Simulation summary

compound & symmetry & system & theory & remark & result \\
\hline
polar orthorhombic (Pca21) HfO$_{2}$ with Al on 6.25% of the cation sites and compensating vacancies on 1.56% of the O sites & - & fully relaxed, single Hf$_{30}$Al$_{2}$O$_{63}$ SQS & r²SCAN+rVV10 & - & mean static permittivity (at fixed strain) 23.1; static permittivity along the long axis a (at fixed strain) 19.1; static permittivity along b (at fixed strain) 23.3; static permittivity along the polar axis c (at fixed strain) 26.8 \\
gaseous V(OMe)3 & - & name: trimethoxovanadium & binary-encounter-Bethe (BEB) theory on Hartree-Fock orbitals with an ωB97M-V threshold & not checked against measurements; Hartree-Fock's electronic state may differ from DFT's & peak total electron-impact ionization cross section 16.1 Å²; electron energy at the peak of the ionization cross section 87 eV \\
OH-terminated α-cristobalite SiO$_{2}$(101) with 4.9 single Si-OH groups per nm² & - & band of the symmetric N-C stretch of CH3 bonded to N (mixed with the rock of CH3 bonded to N; 2 modes per cell) at the reacting site after the step O-H* + HfCp(NMe2)3 → O-Hf(C5H5)(NMe2)2* + HNMe2, supercell cross-section 1.6 nm² & rev-vdW-DF2 & the product may have lower forms & mean length of the stretching bonds 1.463 Å \\
tetragonal (P42/nmc) ZrO2 with La on 3.12% of the cation sites and F on 1.56% of the anion sites & - & stress-free, one quasi-random Zr31LaO63F cell & r²SCAN+rVV10 & not checked against measurements & Hill bulk modulus 186 GPa; Hill shear modulus 69 GPa \\
slab model of the monoclinic Hf$_{0.5}$Zr$_{0.5}$O$_{2}$ (111) surface (P21/c, free-standing, 5 cation layers) & - & alternating Hf and Zr planes, 1 HF adsorbed per 49 Å² cell on each surface & r²SCAN on r²SCAN+rVV10 geometries & not checked against measurements & surface energy (mean of both faces, relative to the crystal and free HF at 0 K) 0.7 J/m²; energy relative to the bulk monoclinic (P21/c) phase and free HF at 0 K 207.5 meV per cation; energy change from the bare film (per HF taken up, negative if favorable) -2.237 eV \\
F occupying the oxygen site in amorphous 1:1:2 In-Ga-Zn oxide & - & O site originally coordinated by two Ga (1.86, 1.88 Å) and one Zn (1.99 Å), Fermi level at the CBM, referenced to ½F$_{2}$ and ½O$_{2}$ & DFT (r2SCAN) & a learned potential made the glass; not checked against measurements; one site in one model; the ion has left its site, so it's more like an interstitial near a neutral vacancy; includes a lasting rearrangement of the glass & formation energy (charge -1) 0.49 eV \\
Pb$_{3}$Sr & Pm-3m, cubic & r²SCAN geometry & r²SCAN + spin-orbit coupling + Boltzmann transport with a constant mean free path & the same calculation in r2SCAN missed its lab check; the lattice has imaginary phonons at 295 K in one or more functionals & ordinary weak-field Hall coefficient at 295 K (negative if electron-like) -20.4 ×10⁻¹⁰ m³/C \\
crystalline GeBr$_{4}$ & - & crystalline molecular solid, P21/c symmetry, primitive-cell Z = 4 & rev-vdW-DF2 & this method missed its lab check on differences between like compounds; melting and decomposition are ignored; this functional's sublimation energies depend on the pseudopotentials & log10 of the vapor pressure in Pa (-50 °C) -0.6; log10 of the vapor pressure in Pa (0 °C) 1.9; log10 of the vapor pressure in Pa (25 °C) 2.9; log10 of the vapor pressure in Pa (50 °C) 3.7; sublimation temperature at a vapor pressure of 1 Torr 278 K \\
non-crystalline In–Ga–Zn oxide with [In]:[Ga]:[Zn] = 3:2:1 & - & O atom (bonded to 1 In and 2 Ga at 1.85 to 2.16 Å), defect-free, melt-quenched sample 2 & HSE06 on r²SCAN geometries & such values missed their lab check; a learned potential made the glass & quadrupole coupling C_Q of ¹⁷O -4.84 MHz \\
regular Si-N bond near the interface of nitrided SiO2 on the polar faces of 4H-SiC & - & 0.3 Å into the amorphous SiO2 from interface 1, the Si face, (0001), of 4H-SiC against nitrided SiO2, total charge 0, reaction: Si-N + H2 → Si-H + H-N & r²SCAN + transition-state theory with a kT/h prefactor & one path at one site in one model; more than one step, with one saddle converged; not checked against measurements & log10 of the zero-point-corrected forward rate per second (at 125 °C) -12.4; log10 of the zero-point-corrected forward rate per second (at 400 °C) -1.8; log10 of the zero-point-corrected reverse rate per second (at 125 °C) -1.1; log10 of the zero-point-corrected reverse rate per second (at 400 °C) 4.8 \\
one Sr atom on free-standing monolayer 1H-MoS2 with two neighbouring S vacancies in the upper face & - & - & RPBE on r²SCAN+rVV10 geometries & the same calculation in r2SCAN+rVV10 missed its lab check & binding energy (at its deepest site, against the free atom, positive if bound) 3.24 eV; energy relative to the free atom (at the transition state for passing through) 4.86 eV; energy relative to an adatom on the pristine sheet (at its deepest site) -2.69 eV; energy relative to an adatom on the pristine sheet (at the transition state for passing through) 5.40 eV \\
interstitial F in amorphous In-Ga-Zn-O with an In:Ga:Zn atomic ratio of 1:3:6 & - & site occupied as fluoride at defect charge -1, Zn cations 2.00, 2.14 and 2.30 Å from F, electron chemical potential at the CBM, ½F$_{2}$ reference state & DD-PBE0 & a learned potential made the glass; not checked against measurements; one site in one model & formation energy (charge -1) -4.00 eV \\